Simulation summary

Within HSE12s, the (110) CaBi2O4 surface (space group Fdd2, orthorhombic) (d_slab = 8.2 Å) is found to have an ionisation energy of 4.4 eV.

Li3SbNi2O6 (space group C2/m, monoclinic) was studied in HISS, where its calculated electronic band gap equals 5.6 eV.

Within PBEsol, SnGe6SeS4Te2 (space group Imm2, orthorhombic) is found to have a formation energy per atom of -0.2 eV/atom.

Zr10AlSnSb4 (space group I422) was studied in r2SCAN+SOC, where its DOS near E_F (about ±0.4 eV) equals 0.681 states/eV per atom.

the (110) RuCoGa2 surface (space group Fm-3m, cubic) (d_slab = 4.1 Å) was studied in LDA, where its surface energy σ equals 2.1 J/m².

ZrNi3Ge2 (space group P6_3/mmc, hexagonal) was studied in LDA, where its DOS near E_F (about ±0.4 eV) equals 0.644 states/eV per atom.

Within HISS+SOC, the (11-20) surface of Ga2Al2P3As (space group P3m1) (7.8 Å film) is found to have a calculated electronic band gap of 2.8 eV.

Within HSE06, the (100) CaFeSn3 surface (space group I4mm, tetragonal) (d_slab = 9.4 Å) is found to have a calculated electronic band gap of 0.0 eV.

Cu incorporated on the Co sublattice (Cu_{Co}) in Ta4RhCo (space group P4/mcc, tetragonal) (1/4 substitution) was studied in r2SCAN, where its substitution energy E_sub equals 0.9 eV.

Within PBEsol, the (11-20) CoNi2Zn surface (space group R-3m, rhombohedral) (d_slab = 6.3 Å) is found to have a total magnetic moment per atom of 0.7 Bohr magnetons per atom.

Neutral Re on the Nb site (Re_{Nb}) (site 2 of 2) in Nb2MoReSe8 (space group Pmm2, orthorhombic) (24-atom simulation cell) was studied in LDA, where its DOS near E_F (about ±0.4 eV) equals 0.378 states/eV per atom.

FeAl2 (space group Fd-3m, cubic) was studied in SCAN+rVV10, where its DOS near E_F (about ±0.4 eV) equals 0.589 states/eV per atom.

Ta2WC3 (space group I4/mmm, tetragonal) was studied in r2SCAN, where its cell length a equals 3.133 angstrom, its c lattice constant equals 13.28 angstrom, its density ρ equals 14.82 g/cm³, its average nearest-neighbor distance ⟨d_NN⟩ equals 2.194 angstrom and its smallest interatomic separation equals 2.171 angstrom.

Co2SiGe3 (space group Pn-3m, cubic) was studied in PET-OMat-S (machine-learned potential), where its bulk modulus B equals 127 GPa.

the (11-20) In3Se surface (space group R-3m, rhombohedral) (d_slab = 7.8 Å) was studied in rev-vdW-DF2, where its calculated electronic band gap equals 0.0 eV.

Within r2SCAN, HfZrAg2 (space group Cmm2, orthorhombic) is found to have a bulk modulus B of 121 GPa.

Sn incorporated on the Ga sublattice (Sn_{Ga}) (8-fold site) in Ti4VGa3 (space group I4/mmm, tetragonal) (1/12 substitution) was studied in r2SCAN, where its substitution energy E_sub equals 0.5 eV.

Within BEEF-vdW, Ti3SnH (space group Pm-3m, cubic) is found to have a DOS near E_F (about ±0.4 eV) of 1.062 states/eV per atom.

A neutral Te self-interstitial (Te_{i}) in PtSeTe (space group P-3m1, trigonal) (supercell size: 24 atoms, reference: pure elements) was studied in rev-vdW-DF2, where its formation enthalpy equals 3.0 eV.

A (100) film of BaSr8Ca4 (about 7 Å thick (on the ordered crystal's own axes), with Eu for the outermost Ca) was studied in r2SCAN, where its DOS near E_F (about ±0.2 eV) equals 0.869 states/eV per atom, its electron spin polarization in an energy window around E_F equals 6.14 % and its largest on-site spin moment equals 6.757 μ_B.

Within PBEsol, the (110) ZrPd5In4 surface (space group P4/mmm, tetragonal) (d_slab = 7.1 Å) is found to have a DOS near E_F (about ±0.2 eV) of 0.582 states/eV per atom.

Within r2SCAN+D4, a neutral O vacancy in Cs5AgO2Te (space group P4/mmm) (36-atom cell) is found to have a calculated largest eigenvalue gap in the neighborhood of the Fermi level of 0.794 eV and a calculated energy gap between occupied and unoccupied states of 0.579 eV.

Within BEEF-vdW, the (001) Mg8AuAl2 surface (space group Immm, orthorhombic) (d_slab = 14.3 Å) is found to have an E_vac − E_F of 4.1 eV.

Within MS-PBEl, LaH2I (space group P-3m1, trigonal) is found to have a m_h* (harmonic average over directions) of 2.119 m₀.

Ba2Au5Ga (space group I4mm, tetragonal) was studied in PBEsol (remark: without LO-TO splitting), where its ω_max(Γ) equals 187 cm⁻¹.

Within MS1, the (11-20) PbSnSSe surface (space group R3m, rhombohedral) (d_slab = 6.3 Å) (remark: doubtful: the cells may differ in a second way, such as a distortion that only some of them made, so their differences needn't come from the stated change) is found to have an ionisation energy of 4.5 eV.

Within r2SCAN, a (100) thin film of Zr2Ni2Sb (roughly 10 angstroms thick, using the ordered phase's crystallographic axes) is found to have a calculated electronic band gap of 0.0 eV.

Within PBEsol, the (100) surface of TaCo5 (space group Cmmm) (7.1 Å film) is found to have a DOS near E_F (about ±0.2 eV) of 1.347 states/eV per atom, an electron spin polarization in an energy window around E_F of -60.81 % and a largest on-site spin moment of 1.632 μ_B.

the (010) CaSn2Se3 surface (space group C2/m, monoclinic) (d_slab = 12.7 Å) was studied in LDA, where its conduction band minimum below the vacuum level equals 4.7 eV.

Within r2SCAN, the (110) RhCo2Ni2Al5 surface (space group P4/mmm, tetragonal) (d_slab = 6.1 Å) is found to have an E_vac − E_F of 4.8 eV.

Within HSE06, CdHfO3 (cadmium hafnate) (space group R-3, rhombohedral) is found to have a cell length a of 5.504 angstrom, a c lattice constant of 15.02 angstrom, a density ρ of 8.569 g/cm³, an average nearest-neighbor distance ⟨d_NN⟩ of 2.079 angstrom and an average distance between Hf and its 6 nearest neighbours of 2.084 angstrom.

Cu incorporated on the Fe sublattice (Cu_{Fe}) (site 3 of 3) in Fe4CoNi11 (space group P4/mmm, tetragonal) (25% Cu doping) was studied in PBEsol, where its DOS near E_F (about ±0.4 eV) equals 0.900 states/eV per atom, its electron spin polarization in an energy window around E_F equals -56.15 %, its M_tot per cell equals 16.61 μ_B and its largest on-site spin moment equals 2.840 μ_B.